Simulation summary

HSE06 on r2SCAN+rVV10 geometries predicts that 2H-MoS2:I (P63/mmc, 6.25% S-site substitution, [I] = 2.3×10²¹ cm⁻³) (bulk layered crystal, periodic array of neutral dopants, at the undoped r2SCAN+rVV10 lattice, no spin-orbit coupling) (remark: not checked against measurements) has a Fermi level position above the conduction band edge of the undoped host in the rigid-band approximation (RBA) at the same electron count of 0.186 eV and a DOS(EF) of the pristine host under equivalent rigid-band electron doping of 1.8e+22 per eV per cm³. TASK on r2SCAN geometries gives crystalline GaAlAs2 (P-4m2) with 3.4×10²⁰ cm⁻³ of S impurities at 1.56% As-site occupancy (ordered alloy, periodic array of neutral dopants, at the undoped r2SCAN lattice, no spin-orbit coupling) (remark: not checked against measurements; the sampled k-points may miss some valleys) a penetration of the Fermi level into the conduction band of 0.341 eV. HSE06 on r2SCAN geometries predicts that chlorine-doped GeO2 in the rutile (P42/mnm) structure (Cl on 2.08% of O sites, 1.5×10²¹ Cl atoms per cm³) (periodic array of neutral dopants, at the undoped r2SCAN lattice, no spin-orbit coupling) (remark: not checked against measurements) has a penetration of the Fermi level into the conduction band of 1.318 eV. LAK on r2SCAN geometries predicts that AlP (F-43m) with S replacing 1.56% of the P atoms (3.8×10²⁰ cm⁻³) (periodic array of neutral dopants, at the undoped r2SCAN lattice, no spin-orbit coupling) (remark: not checked against measurements) has a penetration of the Fermi level into the conduction band of 0.206 eV. HSE06 on r2SCAN geometries gives GaAlAs2 (P-4m2) with S on 3.12% of the As sites (6.8×10²⁰ cm⁻³) (ordered alloy, periodic array of neutral dopants, at the undoped r2SCAN lattice, no spin-orbit coupling) (remark: not checked against measurements; the sampled k-points may miss some valleys) a penetration of the Fermi level into the conduction band of 0.423 eV. LAK on r2SCAN geometries predicts that wurtzite CdS (P63mc) with Al on 2.78% of the Cd sites (5.5×10²⁰ cm⁻³) (periodic array of neutral dopants, at the undoped r2SCAN+rVV10 lattice, no spin-orbit coupling) (remark: not checked against measurements) has a Fermi level position above the conduction band edge of the undoped host in the rigid-band approximation (RBA) at the same electron count of 0.887 eV and a DOS(EF) of the pristine host under equivalent rigid-band electron doping of 1.3e+21 per eV per cm³. HSE06 on r2SCAN geometries gives substitutionally Al-doped MgZnO2 (Pmc21, 12.5% of Zn sites, 2.6×10²¹ cm⁻³) (ordered alloy, periodic array of neutral dopants, at the undoped r2SCAN lattice, no spin-orbit coupling) (remark: not checked against measurements) an electron Fermi energy (EF − Ec) with the donors replaced by host atoms and their electrons compensated by jellium of 1.692 eV. HSE06 on r2SCAN geometries gives substitutionally Sb-doped MgZnO2 (Pmc21, 6.25% of Zn sites, 1.3×10²¹ cm⁻³) (ordered alloy, periodic array of neutral dopants, at the undoped r2SCAN lattice, site symmetry m, no spin-orbit coupling) (remark: not checked against measurements; another form is close in energy, and other methods may prefer it; the Fermi level is uncertain) a penetration of the Fermi level into the conduction band of 0.724 eV. HSE06 on r2SCAN geometries predicts that F-43m ZnTe with [Cl_Te] = 1.1×10²¹ cm⁻³ (6.25% of Te sites) (periodic array of neutral dopants, at the undoped r2SCAN+rVV10 lattice, no spin-orbit coupling) (remark: not checked against measurements) has a Fermi level position above the conduction band edge of the undoped host in the rigid-band approximation (RBA) at the same electron count of 0.731 eV and a DOS(EF) of the pristine host under equivalent rigid-band electron doping of 7.1e+21 per eV per cm³. HSE06 on r2SCAN geometries gives B-doped InGaZnO4 (R3m, 25% of Zn sites substituted, 3.1×10²¹ cm⁻³) (crystal with Ga and Zn in separate layers, periodic array of neutral dopants, at the undoped r2SCAN lattice, site symmetry m, no spin-orbit coupling) (remark: not checked against measurements; the host is distorted throughout the cell; another form is close in energy, and other methods may prefer it) a Fermi level position above the conduction band edge of the undoped host in the rigid-band approximation (RBA) at the same electron count of 2.006 eV and a DOS(EF) of the pristine host under equivalent rigid-band electron doping of 3.2e+21 per eV per cm³. TASK on r2SCAN geometries predicts that W-doped InGaZnO4 (R3m, 4% of In sites, 4.9×10²⁰ cm⁻³) (crystal with Ga and Zn in separate layers, periodic array of neutral dopants, at the undoped r2SCAN lattice, site symmetry 3m, no spin-orbit coupling) (remark: not checked against measurements; dopant states pin the Fermi level, so the carrier count is an estimate) has a penetration of the Fermi level into the conduction band of 0.391 eV. DFT-r2SCAN predicts that β-Ga2O3 (C2/m) containing P_Ga defects at 6.3×10²⁰ cm⁻³ (1.67% of all Ga sites) (periodic array of neutral dopants, site beside 4 O, at the undoped r2SCAN lattice, site symmetry m, no spin-orbit coupling) (remark: not checked against measurements) has a Fermi level position above the conduction band edge of the undoped host in the rigid-band approximation (RBA) at the same electron count of 1.212 eV and a DOS(EF) of the pristine host under equivalent rigid-band electron doping of 2e+21 per eV per cm³. LAK on r2SCAN geometries gives tantalum-doped rutile GeO2 (P42/mnm), 2.08% Ge-site substitution, 7.5×10²⁰ cm⁻³ (periodic array of neutral dopants, at the undoped r2SCAN lattice, no spin-orbit coupling) (remark: not checked against measurements; dopant states pin the Fermi level, so the carrier count is an estimate) a Fermi level position above the conduction band edge of the undoped host in the rigid-band approximation (RBA) at the same electron count of 0.123 eV and a DOS(EF) of the pristine host under equivalent rigid-band electron doping of 3.7e+20 per eV per cm³. DFT-r2SCAN gives As-doped ZnO (P63mc, 1.39% of Zn sites substituted, 5.9×10²⁰ cm⁻³) (periodic array of neutral dopants, at the undoped r2SCAN lattice, site symmetry m, no spin-orbit coupling) (remark: not checked against measurements; another form is close in energy, and other methods may prefer it) a penetration of the Fermi level into the conduction band of 0.752 eV. DFT-r2SCAN predicts that SnO2 (P42/mnm) with a substitutional iodine concentration of 1.7×10²¹ cm⁻³ (3.12% of the oxygen positions) (periodic array of neutral dopants, at the undoped r2SCAN lattice, site symmetry m, no spin-orbit coupling) (remark: not checked against measurements; the host is distorted throughout the cell; another form is close in energy, and other methods may prefer it) has a Fermi level position above the conduction band edge of the undoped host in the rigid-band approximation (RBA) at the same electron count of 1.580 eV and a DOS(EF) of the pristine host under equivalent rigid-band electron doping of 2.3e+21 per eV per cm³. DFT-r2SCAN gives cubic BN (F-43m) doped with Ge on 3.12% of the B sites (2.7×10²¹ cm⁻³) (periodic array of neutral dopants, at the undoped r2SCAN lattice, no spin-orbit coupling) (remark: not checked against measurements) a penetration of the Fermi level into the conduction band of 0.735 eV. LAK on r2SCAN geometries gives anatase TiO2 (I41/amd) doped with Sb on 3.12% of the Ti sites (9.1×10²⁰ cm⁻³) (periodic array of neutral dopants, at the undoped r2SCAN lattice, no spin-orbit coupling) (remark: not checked against measurements) a Fermi level position above the conduction band edge of the undoped host in the rigid-band approximation (RBA) at the same electron count of 0.308 eV and a DOS(EF) of the pristine host under equivalent rigid-band electron doping of 5.4e+21 per eV per cm³. LAK on r2SCAN geometries predicts that 2H-CdS (P6₃mc) doped with Ga at 6.25% of the Cd sites (1.2×10²¹ Ga per cm³) (periodic array of neutral dopants, at the undoped r2SCAN+rVV10 lattice, no spin-orbit coupling) (remark: not checked against measurements) has an electron Fermi energy (EF − Ec) with the donors replaced by host atoms and their electrons compensated by jellium of 1.286 eV. TASK on r2SCAN geometries gives Se-doped InN (P63mc, 2.78% of N sites substituted, 8.9×10²⁰ cm⁻³) (periodic array of neutral dopants, at the undoped r2SCAN lattice, no spin-orbit coupling) (remark: not checked against measurements) a penetration of the Fermi level into the conduction band of 1.525 eV. HSE06 on r2SCAN geometries gives CdTe (F-43m) with Cl replacing 3.12% of the Te atoms (4.5×10²⁰ cm⁻³) (periodic array of neutral dopants, at the undoped r2SCAN+rVV10 lattice, no spin-orbit coupling) (remark: not checked against measurements; the Fermi level is uncertain; the sampled k-points may miss some valleys) a penetration of the Fermi level into the conduction band of 0.993 eV. TASK on r2SCAN geometries gives orthorhombic MgZnO2 (Pmc2₁) doped with Nb at 3.12% of the Zn sites, i.e. 6.6×10²⁰ Nb per cm³ (ordered alloy, periodic array of neutral dopants, at the undoped r2SCAN lattice, no spin-orbit coupling) (remark: not checked against measurements) an electron Fermi energy (EF − Ec) with the donors replaced by host atoms and their electrons compensated by jellium of 0.691 eV. DFT-r2SCAN gives crystalline Si3Ge (P-4m2) with 3.8×10²⁰ cm⁻³ of Sb impurities at 1.04% Si-site occupancy (ordered alloy, periodic array of neutral dopants, site beside 2 Si and 2 Ge, at the undoped r2SCAN lattice, site symmetry mm2, no spin-orbit coupling) (remark: not checked against measurements; another form is close in energy, and other methods may prefer it; the sampled k-points may miss some valleys) a penetration of the Fermi level into the conduction band of 0.298 eV. DFT-r2SCAN predicts that CdTe (F-43m) with Br replacing 3.12% of the Te atoms (4.5×10²⁰ cm⁻³) (periodic array of neutral dopants, at the undoped r2SCAN+rVV10 lattice, no spin-orbit coupling) (remark: not checked against measurements) has a Fermi level position above the conduction band edge of the undoped host in the rigid-band approximation (RBA) at the same electron count of 1.003 eV and a DOS(EF) of the pristine host under equivalent rigid-band electron doping of 1.9e+21 per eV per cm³. DFT-r2SCAN predicts that α-Ga2O3 (R-3c) with Ta at 3.12% of the Ga positions and a dopant density of 1.3 × 10²¹ /cm³ (periodic array of neutral dopants, at the undoped r2SCAN lattice, site symmetry 1, no spin-orbit coupling) (remark: not checked against measurements; another form is close in energy, and other methods may prefer it) has a Fermi level position above the conduction band edge of the undoped host in the rigid-band approximation (RBA) at the same electron count of 1.280 eV and a DOS(EF) of the pristine host under equivalent rigid-band electron doping of 2e+21 per eV per cm³. DFT-r2SCAN gives GaSb (F-43m) with Ge on 1.56% of the Ga sites (2.7×10²⁰ cm⁻³) (periodic array of neutral dopants, at the undoped r2SCAN+rVV10 lattice, no spin-orbit coupling) (remark: not checked against measurements; the sampled k-points may miss some valleys) an electron Fermi energy (EF − Ec) with the donors replaced by host atoms and their electrons compensated by jellium of 0.422 eV. HSE06 on r2SCAN geometries predicts that W-doped Zn2SnO4 (P4122), 12.5% W_Zn, 3.1×10²¹ cm⁻³ (periodic array of neutral dopants, site beside 6 O, at the undoped r2SCAN lattice, site symmetry 2, no spin-orbit coupling) (remark: not checked against measurements; the Fermi level is uncertain) has a penetration of the Fermi level into the conduction band of 1.909 eV. LAK on r2SCAN geometries gives anatase TiO2 (I41/amd) with F at 3.12% of the O positions and a dopant density of 1.8 × 10²¹ /cm³ (periodic array of neutral dopants, at the undoped r2SCAN lattice, no spin-orbit coupling) (remark: not checked against measurements) a penetration of the Fermi level into the conduction band of 0.426 eV. DFT-r2SCAN predicts that Cl-doped Zn2SnO4 (P4122), 6.25% Cl_O, 3.1×10²¹ cm⁻³ (periodic array of neutral dopants, site beside 3 Zn and 1 Sn, at the undoped r2SCAN lattice, no spin-orbit coupling) (remark: not checked against measurements) has an electron Fermi energy (EF − Ec) with the donors replaced by host atoms and their electrons compensated by jellium of 1.935 eV. LAK on r2SCAN geometries gives Sn-doped InGaZnO4 (R3m, 6.25% of Zn sites, 7.7×10²⁰ cm⁻³) (crystal with Ga and Zn in separate layers, periodic array of neutral dopants, at the undoped r2SCAN lattice, no spin-orbit coupling) (remark: not checked against measurements) a Fermi level position above the conduction band edge of the undoped host in the rigid-band approximation (RBA) at the same electron count of 1.387 eV and a DOS(EF) of the pristine host under equivalent rigid-band electron doping of 2.2e+21 per eV per cm³. DFT-r2SCAN predicts that F-43m AlP with [Te_P] = 1.5×10²¹ cm⁻³ (6.25% of P sites) (periodic array of neutral dopants, at the undoped r2SCAN lattice, no spin-orbit coupling) (remark: not checked against measurements) has a penetration of the Fermi level into the conduction band of 0.476 eV. HSE06 on r2SCAN geometries gives cubic SrTiO3 (Pm-3m) doped with H on 2.08% of the O sites (1.0×10²¹ cm⁻³) (periodic array of neutral dopants, at the undoped r2SCAN lattice, no spin-orbit coupling) (remark: not checked against measurements) a penetration of the Fermi level into the conduction band of 0.171 eV. DFT-r2SCAN predicts that wurtzite CdSe, space group P6₃mc (No. 186), doped with In at 1.39% of the Cd sites (2.4×10^20 cm^-3) (periodic array of neutral dopants, at the undoped r2SCAN+rVV10 lattice, no spin-orbit coupling) (remark: not checked against measurements) has a penetration of the Fermi level into the conduction band of 0.795 eV.